Calculated properties

HgSb2F8 in C2/m, monoclinic
functional: LDA
harmonic average of the effective mass of holes over crystal directions: 1.762 m₀

ZnIn2SnP4 in I-42m
functional: MGGAC
harmonic average of the effective mass of holes over crystal directions: 0.248 m₀

RbMgAgTe2 (rubidium magnesium silver telluride) in I-4m2, tetragonal
functional: LDA
remark: doubtful
harmonic average of the effective mass of holes over crystal directions: 0.901 m₀

Ba4Hf3O10 (barium hafnium oxide) in I4/mmm, tetragonal
functional: PBEsol
remark: doubtful
harmonic average of the effective mass of holes over crystal directions: 1.464 m₀

AlIn4P4As in Imm2, orthorhombic
functional: PBEsol
harmonic average of the effective mass of holes over crystal directions: 0.147 m₀
GH: 32.94 GPa
aggregate Young's modulus Y (VRH): 85.10 GPa
ν_VRH: 0.292
calculated Vickers hardness (empirical relation): 4.974 GPa

Sn2Ge2STeSe2 in Pm
functional: rVV10
harmonic average of the effective mass of holes over crystal directions: 0.511 m₀
GH: 13.48 GPa
aggregate Young's modulus Y (VRH): 34.72 GPa
maximum zone-centre vibrational frequency of the computational cell: 232.6 cm^-1
ΔH_mix relative to Sn2Ge2SSe3 (Pm) and Sn2Ge2STe3 (Pm): 0.365 meV atom⁻¹
ν_VRH: 0.288

Li2BaCaSb2 in P-3m1
functional: PBEsol
remark: doubtful: the gap is so narrow that the bands may be inverted
harmonic average of the effective mass of holes over crystal directions: 0.152 m₀

TiHfPtSe6 in P312
functional: optB88-vdW
harmonic average of the effective mass of holes over crystal directions: 0.330 m₀

LiAuF4 (lithium gold fluoride) in I4/mcm, tetragonal
functional: optB88-vdW
remark: doubtful
harmonic average of the effective mass of holes over crystal directions: 2.037 m₀

Zn3HgSe4 (zinc mercury selenide) in Cm, monoclinic
functional: PBEsol
harmonic average of the effective mass of holes over crystal directions: 0.150 m₀
GH: 23.08 GPa
aggregate Young's modulus Y (VRH): 61.40 GPa
maximum zone-centre vibrational frequency of the computational cell: 216.9 cm^-1
ΔH_mix relative to ZnSe (P63mc) and HgSe (P63mc): 18.79 meV atom⁻¹
ν_VRH: 0.330

Sn3S2BrCl in Cm
functional: PBEsol
harmonic average of the effective mass of holes over crystal directions: 0.235 m₀

Al5GaN5As in R3, rhombohedral
functional: LDA
harmonic average of the effective mass of holes over crystal directions: 0.748 m₀